DFT results

Task: estimate the DFT (PBEsol) result for a (11-20)-oriented surface of Ga₂InSb₃ (space group P3m1) (6.6 Å slab).
Answer: ionisation energy 4.6 eV

Q: What does DFT-LDA give for a sheet of W2S3Se (space group Pmn21) (2 layers) (remark: doubtful)?
A: The ionisation energy is 5.7 eV.

Task: estimate the DFT-LDA result for a two-dimensional (2D) nanosheet of Pt₃S₂Se₄ (space group C2/m) (thickness of 2 layers).
Answer: ionisation energy 5.3 eV

Task: estimate the DFT-LDA result for a (010)-oriented surface of NbAlO₄ (space group Pnc2) (11.5 Å slab).
Answer: ionisation energy 7.4 eV

Task: estimate the DFT (PBEsol) result for a (001)-oriented surface of BiNaO₂ (space group C2/c) (4.8 Å slab).
Answer: ionisation energy 4.8 eV

Q: What does r2SCAN meta-GGA give for a (001)-oriented surface of TaYO₄ (space group P2₁) (16.1 Å slab)?
A: The ionisation energy is 3.7 eV.

Task: estimate the DFT (PBEsol) result for a (010)-oriented surface of AlGaS₃ (space group Cc) (6.4 Å slab).
Answer: ionisation energy 6.0 eV

As measured, HgTe (F-43m) has an ionisation energy of 5.5 eV (photoelectric threshold).
Q: What does HSE06 hybrid DFT give for the (110) surface of HgTe (space group F-43m) (7.0 Å film)?
A: The ionisation energy is 5.4 eV.

Q: What does rev-vdW-DF2 give for a two-dimensional (2D) nanosheet of ordered Sn₀.₅Ge₀.₅Se (space group P2₁/m) (thickness 1 layer)?
A: The ionisation energy is 5.0 eV.

Q: What does DFT (PBE) give for a (0001) film of Si3N4 (about 7 Å thick, with Sb for the outermost N)?
A: The ionisation energy is 5.2 eV.

Task: estimate the PW91 result for the (11-20) surface of CdHgZnSe3 (space group P3m1) (10.5 Å film).
Answer: ionisation energy 5.6 eV

Task: estimate the HSE06@PBE result for a (100)-oriented surface of Al₂GaP₂As (space group Imm2) (11.7 Å slab).
Answer: ionisation energy 5.9 eV